bare Ru(0001) slab, Hf atom (in C10H10ClHf; bonded to 10 C and Cl, and to 3 Ru of the surface) of reacted HfCp2Cl2 (split into C10H10ClHf (on Ru) and Cl (on Ru)), adsorbed at an areal density of 0.99/nm²
functional: r2SCAN+rVV10
remark: other products may be lower
length of the shortest hafnium–carbon bond: 2.50 angstrom
distance from Hf to its farthest bonded C neighbor: 2.59 angstrom
bonded Hf–Cl distance: 2.51 angstrom
shortest Hf(adsorbate)–Ru(surface) bond length: 2.66 angstrom
d_max(Hf–Ru) to the surface: 3.53 angstrom
z coordinate relative to the highest non-hydrogen atom of the slab without adsorbate: 2.6 angstrom

amorphous InGaZnO₄, Ga atom (bonded to 5 O; 3.82 Å from the defect) at interstitial H (charge -1; as H on metal; nearest metals Zn at 1.7 Å, In at 2.1 Å, Zn at 2.9 Å, Ga at 3.0 Å and In at 3.2 Å)
functional: r²SCAN
remark: not checked against measurements; a learned potential made the glass; usually not the lowest form at this charge; includes a lasting rearrangement of the glass; without the cell's charged background, about 0.2 eV higher per unit of positive charge; with the core hole its sign may differ
Ga 1s binding energy shift without final-state effects, relative to the Ga average in the defect-free film: 0.39 eV
initial-state gallium 1s core-electron binding energy minus that of the same atom without the defect: -0.02 eV

a regular Zn-O bond near the interface of amorphous HfO2 on amorphous In3GaZn2O8, 0.9 Å into the amorphous HfO2 from interface 1, total charge 0, reaction: Zn-O + H2 → Zn-H + H-O
functional: r2SCAN + harmonic transition-state theory
remark: one path at one site in one model; the bonds that change differ from those named; only H's modes are counted; no tunnelling; not checked against measurements
forward H/D kinetic isotope effect at 125 °C: 3.5
forward H/D kinetic isotope effect at 400 °C: 2.5
H/D KIE for the reverse step at 125 °C: 4.7
H/D KIE for the reverse step at 400 °C: 2.6

AlN (wurtzite), Li content 8.33% and Si content 16.7% of cation sites, zero stress, single Al₃₆Si₈Li₄N₄₈ SQS, monodomain state
functional: HSE
remark: not checked against measurements
33 component of the piezoelectric stress tensor e: 1.40 C m⁻²
31 component of the piezoelectric stress tensor e: -0.52 C m⁻²
15 component of the piezoelectric stress tensor e: -0.30 C m⁻²
e31,eff of a substrate-clamped thin film: -0.90 C m⁻²

InP (indium phosphide) in F4̄3m, uniaxial strain εzz, z ⊥ (111), εxx = εyy = εxy = 0
functional: r²SCAN
elastic strain energy per atom under a tensile strain of 1.2%: 1.5 meV/atom
elastic strain energy per atom under a tensile strain of 3%: 9.1 meV/atom
elastic strain energy per atom under a tensile strain of 6%: 34.9 meV/atom
elastic strain energy per atom under a tensile strain of 9%: 74.6 meV/atom
elastic strain energy per atom under a tensile strain of 12%: 124.9 meV/atom
elastic strain energy per atom under a tensile strain of 15%: 181.5 meV/atom

gaseous SeO(OH)⁺, singlet, cation of: hydroxooxoselenium
functional: ωB97X-D3(BJ)
ω_harm (mode 1 of 6, numbered by increasing wavenumber): 342 1/cm
ω_harm (mode 2 of 6, numbered by increasing wavenumber): 561 1/cm
ω_harm (mode 3 of 6, numbered by increasing wavenumber): 843 1/cm
ω_harm (mode 4 of 6, numbered by increasing wavenumber): 979 1/cm
ω_harm (mode 5 of 6, numbered by increasing wavenumber): 1145 1/cm
ω_harm (mode 6 of 6, numbered by increasing wavenumber): 3645 1/cm

Pt cluster with 6 atoms on a free-standing MoS₂ single layer containing V_S at one in 16 top S sites, unreacted on the surface
functional: HSE06+D3(BJ)//r2SCAN+rVV10
remark: the same calculation in r2SCAN+rVV10 missed its lab check; the flat form isn't level
energy of the heaped or upright form less the flat-lying form: -2.23 eV

H atom transfer from adsorbed CHNH to the Si-terminated CoSi₂(111) surface, leaving HCN*
functional: RPBE//rev-vdW-DF2
remark: not checked against measurements
energy change of the surface reaction, each species adsorbed on its own: 0.24 eV

reaction NI₂(g) → NI(g) + I(g)
functional: B2GP-PLYP-D3(BJ)//ωB97X-D3(BJ)
remark: not checked against measurements
bond dissociation energy at 0 K: 1.27 eV

adsorption system of SiH₃Cl on hydroxylated Al₂O₃(0001) (α phase), 15.3 bridging OH nm^-2, molecular adsorbate, areal density 0.73 nm⁻²
functional: r2SCAN+rVV10
remark: not checked against measurements
adsorption energy (negative if bound): -0.45 eV

GaN (wurtzite), Mg content 8.33% and Zr content 8.33% of cation sites, (0001) film, 0% biaxial strain, one Ga₄₀Mg₄Zr₄N₄₈ SQS, single-domain
functional: LDA
remark: not checked against measurements
C11: 321 GPa
C12: 138 GPa
C13: 110 GPa
C33: 324 GPa
C44: 83 GPa

the aqueous equilibrium [Ru(H2O)6]³⁺ + C2H2O2S²⁻ ⇌ [Ru(C2H2O2S)(H2O)4]⁺ + 2 H2O, ligand, in any protonation state: thioglycolate
functional: PBE0-D3(BJ)/SMD//B3LYP-D4 with 12 explicit outer waters
remark: the same calculation in ωB97M-V/SMD missed its lab check; the method's mean absolute error on like measurements is 2.2 log units
log10 of the stability constant at 25 °C: 25.9

reaction Ir(CH3CH(CH2)CH3)F5* → Ir(CH3C(CH2)CH3)F5* + H* on Al/Ir-terminated IrAl(110)
functional: optB88-vdW//rev-vdW-DF2
remark: this method puts whole depositions too far uphill; a bond is so stretched that an adsorbate may be little more than its pieces
energy change of the surface reaction, each species adsorbed on its own: -0.11 eV

O₂_i molecule in a-In-Ga-Zn-O at an In:Ga:Zn atomic ratio of 1:4:1, void-adjacent site whose q = 0 configuration is triplet O₂ with neither O metal-bound
functional: DD-PBE0
remark: a learned potential made the glass; not checked against measurements, and a related check on crystals missed; one site in one model
transition level ε(0/2−) measured down from the CBM: 1.20 eV
transition level ε(0/1−) measured down from the CBM: 1.18 eV
transition level ε(1−/2−) measured down from the CBM: 1.21 eV

Mo(110) (clean surface), reaction MoCl5 → MoCl4* + Cl* at a full inhibitor layer of C6H6 (bound by C6H6 → C6H5* + ½ H2; 2.6 per nm²), less one molecule per cell,, 1.54 nm² slab cell, gas phase at 10 Pa
functional: transition-state theory on rev-vdW-DF2//r2SCAN+rVV10
remark: not checked against measurements; its electronic state is in doubt; no saddle was found; the products lie above the transition state; with estimated vibrations
lg(rf / s⁻¹) per site, reverse reaction excluded, T = 400 °C: 4.1

a-SiO₂, reaction Si-O + H2O → Si-OH + H-O of one molecule with one Si-O bond, at a typical Si–O–Si linkage of 126°, breaking bond 1.63 Å, target Si bonded to 4 O, leaving O to 2 Si
functional: PBE0-D3(BJ) on r2SCAN+rVV10 geometries
remark: barely checked against measurements; a learned potential made the glass; probably about 0.2 eV too low, to judge by coupled cluster on molecules
reaction barrier measured from the free molecule and the empty glass: 1.41 eV
activation energy relative to the molecule's lowest-energy state next to the bond: 1.78 eV